DFT results

Q: What does PBEsol ΔSCF on r2SCAN+rVV10 geometries give for a surface Hf atom (bonded to 3 O and 4 F, and to Cl of the adsorbate; 2.7 Å below the adsorbate-free surface's top heavy atom) beside intact adsorbed HCl on amorphous HfO2 with 6.7 F per nm² (coverage 0.84 per nm²) (remark: its lab check passed, but had no case like this; one small patch, and a learned potential made the glass; the surface is metastable, as it has a lower form; at best metastable, as a reacted form is lower; less sure for a transition metal in a compound)?
A: The hafnium 4f7/2 core-electron binding energy shift (ΔCEBE) from the same level in the substrate is 0.87 eV.

Q: What does r2SCAN+rVV10 give for the band of the Si-O stretch of OH bonded to Hf and Si (one mode per cell) at the reacting site after the step O-HfCl3* + MeNH2 → O-HfCl2(NHMe)* + HCl (earlier: HfCl4 binds at O-H and loses Cl as HCl) on (101) surface of α-cristobalite SiO2 with 4.9 Q³ silanols/nm² (1.6 nm² cell) (remark: the product may have lower forms)?
A: The mean length of the bonds involved in the stretch is 1.672 angstrom and the longitudinal Cartesian force constant between the bonded atoms is 19.2 eV/Å².